We ran RPBE//rev-vdW-DF2 on HCOOH adsorbed on Ru(0001) precovered with 1.3 (EtCp) per nm² (1.59 nm² cell) (remark: the same calculation in rev-vdW-DF2 missed its lab check on clean surfaces; the clean surface's cell may differ in width) and found that its change in adsorption energy relative to the clean surface (positive = weaker binding) is 0.18 eV.
When an O atom (bonded to 2 In, 1 Ga and 1 Zn; 2.71 Å from the defect) at an O vacancy holding one H (charge -1; as H on metal; the missing O was bonded to 2 In, 1 Ga and 1 Zn; nearest metals Ga at 1.7 Å, Zn at 2.6 Å, In at 2.6 Å, In at 3.0 Å and Zn at 3.4 Å) in low-density a-InGaZnO₄ (ρ = 4.75 g/cm³) is calculated with HSE06 on r²SCAN geometries (remark: such values missed their lab check; a learned potential made the glass; it may ionize in a larger cell; metals trap two of the electrons, and in HSE06 such forms are almost never as stable as charge +1; includes a lasting rearrangement of the glass; the sign means little, as η is near 1), the electric quadrupole coupling constant C_Q of the O-17 nucleus is -2.74 MHz.
We ran DD-PBE0 on HSE06 geometries on the N_Si-Zn_Si associate in silicon (Si) (charge 0, spin 1/2, about Cs symmetry, nucleus: Si with 3 Si at 2.33 to 2.36 Å and 1 Zn at 2.39 Å, 3.87 Å from the atom with the most spin) and found that its site spin magnetisation (Voronoi-cell integration) is 0.008 electrons.
We ran HSE06-D3//r²SCAN+rVV10 on BiMe3 adsorbed on hydroxylated α-Al2O3(0001), with 15.3 bridging OH per nm² (adsorbed as the whole molecule, 0.73 per square nanometre) (remark: not checked against measurements) and found that its adsorption energy, negative when adsorption is favourable is -0.67 eV.
We ran HSE06-D3(BJ)//r²SCAN+rVV10 on the reaction [C4H10N]* + HfCp(NMe2)3 → NMe2* + [C4H10N]Hf(C5H5)(NMe2)2 (HfCp(NMe2)3 = (cyclopentadienyl)tris(dimethylamido)hafnium) at a full inhibitor layer of butylamine (bound by BuNH2 + OH* → C4H10N* + H2O; 4.2 per nm²), less one molecule per cell, on amorphous HfO₂ with 6.7 OH/nm² (simulation cell cross-section 1.19 nm²) (remark: not checked against measurements; in the adsorbed product the ligand only bridges to the surface; one patch of a glass that a learned potential made) and found that its reaction energy from the separated reactants to the adsorbed products is 0.25 eV.
We ran PBEsol ΔSCF on r²SCAN+rVV10 geometries on a C atom (in C6H16NSi; bonded to H, N and 2 C; one of 2 alike) of reacted SiH3(NiPr2) (split into C6H16NSi (on Mo) and H (on Mo)) on pristine molybdenum (110) substrate (coverage 0.89 × 10¹⁴ cm⁻²) (remark: its lab check passed, but had no case like this; other products may be lower; the hole is probably overscreened in this small cell; a charge-transfer final state, so the main line may lie higher) and found that its C 1s core-level binding energy (CLBE, Fermi-level reference, aligned to one measured peak) is 286.04 eV.
We ran harmonic transition-state theory on r²SCAN+rVV10//rev-vdW-DF2 on the loss of one H atom from adsorbed CH₃CH₂CH₂ to the Ir(111) surface, leaving CH₃CH₂CH* and H* (remark: the same calculation in rev-vdW-DF2 missed its lab check on barriers) and found that its log10 k_fwd (s⁻¹) at 200 °C is 11.6, its log10 k_fwd (s⁻¹) at 300 °C is 11.9, its log10 k_fwd (s⁻¹) at 400 °C is 12.0 and its log10 of the reverse rate constant in s⁻¹ at 300 °C, per site at unit coverages is 8.3.
When the reaction O-H* + MoF6 → O-MoF5* + HF at a full inhibitor layer of butylphosphonic acid (bound by BuPO3H2 + OH* → PC4H10O3* + H2O; 3.4 per nm²), less one molecule per cell, on amorphous SiO2 with 4.1 OH per nm² (1.45 nm² cell, gas at 10 Pa) is calculated with transition-state theory on r²SCAN+rVV10 (remark: not checked against measurements; an unconfirmed saddle; one patch of a glass that a learned potential made; the slab has a lower form; with estimated vibrations), the log10(A / s⁻¹) for the reaction from the adsorbed state at 400 °C is 13.2 and the log10(k/s⁻¹) from the adsorbed state at 400 °C is 2.7.
We ran DFT-PBEsol on Ga at the Σ5 (310)[001] symmetric tilt grain boundary in fcc Cu (one solute atom per 0.81 nm²) (remark: only its sign in r2SCAN was checked against measurements) and found that its ΔW_sep per solute atom (Rice-Wang), as-cleaved solute site, negative for embrittlement is -0.27 eV.
We ran rev-vdW-DF2 with spin-orbit coupling on a 4-layer stack of WS2 in AbA BcB AbA BaB stacking (sites lettered from the bottom, anions in capitals) (remark: not checked against measurements) and found that its difference in mean electrostatic potential at the atomic sites (layer 2 minus layer 1, counted from the bottom) is -50.7 mV, its difference in mean electrostatic potential at the atomic sites (layer 3 minus layer 2, counted from the bottom) is 59.0 mV and its difference in mean electrostatic potential at the atomic sites (layer 4 minus layer 3, counted from the bottom) is -8.3 mV.
We ran hybrid DFT (HSE06) on Y_Ti in anatase (titanium dioxide) (remark: this charge state isn't settled) and found that its d_NN(Y–O) at q = -1 is 2.12 angstrom and its Y displacement from the ideal lattice site, charge state -1 is 0.00 angstrom.
When gaseous TeF4 (name: tellurium tetrafluoride) is calculated with CCSD(T)//ωB97X-D3(BJ) (remark: not checked against measurements), the ionization energy without geometry relaxation is 12.82 eV, the adiabatic ionization energy is 12.22 eV, the vertical electron affinity EA_v is 0.79 eV and the vertical detachment energy of the anion is 4.17 eV.